Task: estimate the HSE06 result for an adatom of O on free-standing monolayer 1T-SnSe2 (remark: the same atoms are lower as another defect; one charge is never the lowest in HSE06 (negative U); such values missed their lab check).
Answer: (2+/1+) CTL above the VBM 0.25 eV, (2+/1+) CTL below the CBM 1.28 eV and (+2/+1) transition level referenced to vacuum -6.33 eV

Task: estimate the r2SCAN+rVV10 result for a rearranged form of bare β-Ga2O3(010), after replacing 7.3 O per nm² by S (1.37 nm^2 surface supercell) (remark: a rebuilt layer, which a real surface needn't reach; from a provisional projection).
Answer: average Ga-O back-bond ICOHP before surface modification (bonds that stay intact, surface Ga that receives 1 added S) -4.79 eV and final-state average ICOHP of the unbroken back bonds to O of surface Ga atoms having 1 added S neighbors -4.80 eV

Task: estimate the PBEsol ΔSCF on r2SCAN+rVV10 geometries result for an O atom (in a molecule with no bond to the surface; bonded to C; accepting an H bond from O) of intact adsorbed hexafluoroacetylacetone (enol) on non-crystalline SiO₂ carrying 4.1 Si-CH₃ terminations per nm² of surface (0.69 nm⁻² coverage) (remark: its lab check passed, but had no case like this; one small patch, and a learned potential made the glass; at best metastable, as a reacted form is lower).
Answer: oxygen 1s ionisation energy referred to the adsorbate-free surface's vacuum level after calibration against a single measured line 537.39 eV and O 1s binding energy shift relative to the substrate peak 0.08 eV

Q: What does CCSD(T)//ωB97X-D3(BJ) give for the gas-phase ion-pair formation e⁻ + GeH(OMe)2 → GeH(OMe)⁻ + OCH3⁺ (rearranged) + e⁻ (remark: not checked against measurements)?
A: The thermodynamic threshold energy at 0 K is 8.72 eV.

Task: estimate the r2SCAN+rVV10//rev-vdW-DF2 result for the reaction RuCp2* → Ru(cyclo[CCHCHCHCH])(Cp)* + H* on Ru(0001) precovered with 10.1 H per nm² (1.59 nm² cell) (remark: the same calculation in rev-vdW-DF2 missed its lab check on clean surfaces' barriers; the search may have missed a lower arrangement of the layer).
Answer: transition-state energy relative to the adsorbed reactant 0.13 eV and difference in gas-referenced transition-state energy between the covered and clean surfaces (covered − clean) 0.12 eV

Q: What does r2SCAN+rVV10 give for the reaction BH3(g) → BH2* + H* (dissociative adsorption) at the two atoms of one dimer (bare Si and bare Si) on clean Ge(001)-2x1, Si top layer (periodic surface cell, 2.56 nm²) (remark: this method missed its lab check on barriers; a higher saddle may lie on the way; the saddle covers only a later part of the step)?
A: The Ea (relative to the path's starting point) is 0.07 eV, the ΔE‡ measured from the infinitely separated reactants is -2.15 eV and the reverse activation barrier Ea(rev) is 0.03 eV.

Task: estimate the PBEsol + Boltzmann transport result for CsCl-type RuAl(110) with 8.0 H atoms per nm², deposited at random and annealed (mean of 2 samples, 101 Å² surface cell) (remark: the same calculation in r2SCAN missed its lab check on pure metals).
Answer: degree of diffuse electron scattering, 1 - p (0 when purely specular) 0.558, surface-scattering contribution to the resistivity–thickness product per surface, thick-film limit, averaged over current directions 6.06 μΩ cm nm, Δρ·d per surface, thick-film limit, I ∥ [001] 2.31 μΩ cm nm and Δρ·d per surface, thick-film limit, I ∥ [11̄0] 9.83 μΩ cm nm

Q: What does PBEsol ΔSCF on r2SCAN geometries give for the vacancy–germanium complex (V_N–Ge_Si) in beta-Si₃N₄ (charge +1, on the N site with 3 Si at 1.73 to 1.74 Å, atom: Ge with 3 N at 1.86 to 1.89 Å, part of the defect) (remark: such values missed their lab check)?
A: The Ge 2p BE shift referenced to the germanium-on-silicon defect with charge 0 is -0.12 eV.

Task: estimate the r2SCAN + SOC + Boltzmann transport with a constant relaxation time result for HfMo₂ (space group P6₃/mmc) (geometry optimized at the r²SCAN level) (remark: the same calculation in r2SCAN missed its lab check on Hall coefficients for a constant mean free path).
Answer: ordinary Hall coefficient R0 at 295 K in a weak field parallel to a (negative for electron-like carriers) -0.609 ×10⁻¹⁰ m³/C, low-field ordinary RH (295 K, H ∥ c) 5.23 ×10⁻¹⁰ m³/C and ordinary ⟨RH⟩ (295 K, B → 0, orientation average) 1.34 ×10⁻¹⁰ m³/C

Q: What does rev-vdW-DF2 give for SiHCl₃ on Si/Ti-terminated Ti₅Si₃(0001) (remark: the program warned about an electronic state)?
A: The ΔZPE of adsorption is -0.02 eV, the net adsorbate charge (Bader partitioning of the electron density) is -1.19 e, the ΔΦ upon adsorption (1 adsorbate per 1.44 nm²) is 0.45 eV and the top harmonic vibrational frequency of the adsorbed species is 1427 cm⁻¹.

Q: What does RPBE give for the Σ19 (116)[11̄0] STGB of CsCl-type RhAl (remark: not checked against measurements)?
A: The EGB is 1.125 J m⁻².

Task: estimate the LAK on r2SCAN geometries result for an O atom (bonded to 1 Ga and 2 Zn; 3.06 Å from the defect) at an O vacancy (charge 0; the missing O was bonded to 1 In, 1 Ga and 1 Zn; nearest metals Zn at 1.4 Å, Ga at 1.7 Å, In at 1.9 Å, Zn at 2.8 Å and Zn at 3.4 Å) in low-density a-InGaZnO₄ model with ρ = 5.53 g·cm⁻³ (remark: such values missed their lab check; a learned potential made the glass).
Answer: ¹⁷O C_Q 4.23 MHz

Task: estimate the r2SCAN on HSE06 geometries result for an iron dopant on a zirconium site in monoclinic ZrO₂ (charge 0, spin 2, about C1 symmetry, nucleus: O with 1 Fe at 2.03 Å and 2 Zr at 2.08 to 2.14 Å, 2.03 Å from the atom with the most spin) (remark: the ground state is unsure).
Answer: ¹⁷O nuclear quadrupole coupling e²Qq/h -2.61 MHz and integrated spin magnetization in the atom's Voronoi volume 0.180 electrons

Q: What does r2SCAN+rVV10 give for a 5-layer stack of BN in Ab Bc Ab Ca Ac stacking (stacking listed bottom to top, anions in uppercase) (remark: not checked against measurements)?
A: The M-point conduction-band minimum (CBM) measured from the upper-surface vacuum level is -1.334 eV, the layer 1 character of the conduction-band minimum (bottom layer = 1) is 7 %, the layer 2 character of the conduction-band minimum (bottom layer = 1) is 47 %, the layer 3 character of the conduction-band minimum (bottom layer = 1) is 28 %, the layer 4 character of the conduction-band minimum (bottom layer = 1) is 15 % and the layer 5 character of the conduction-band minimum (bottom layer = 1) is 3 %.

Task: estimate the collision-limit rate theory on r2SCAN-D4//ωB97X-D3(BJ) result for the ligand redistribution TaF₅(g) + AlCl₃(g) → TaClF₄(g) + AlCl₂F(g) (remark: not checked against measurements; no saddle was found, and the real rate may be far lower; the pair may be trapped as a complex).
Answer: upper limit to log₁₀ k at 100 °C (high-pressure limit, k in cm³ molecule⁻¹ s⁻¹) -10.0, upper limit to log₁₀ k at 200 °C (high-pressure limit, k in cm³ molecule⁻¹ s⁻¹) -9.8, upper limit to log₁₀ k at 300 °C (high-pressure limit, k in cm³ molecule⁻¹ s⁻¹) -9.7 and upper limit to log₁₀ k at 400 °C (high-pressure limit, k in cm³ molecule⁻¹ s⁻¹) -9.7

Task: estimate the rev-vdW-DF2 result for atomic H adsorbed on bare Re(0001) (coverage 0.95 per nm²).
Answer: shortest bond from adsorbate H to surface Re 1.95 Å